- cubic ZnZrIrNi [F-43m]: r²SCAN volume 15.0 Å³ per atom
- rhombohedral In2Te [R-3m], at 2 GPa: MACE-MPA-0 (machine-learned potential) volume 30.2 Å³ per atom
- In2Ga3N4Sb [R3m]: BEEF-vdW volume 17.3 Å³ per atom
- BaPdBiO6 [P312]: r²SCAN volume 16.3 Å³ per atom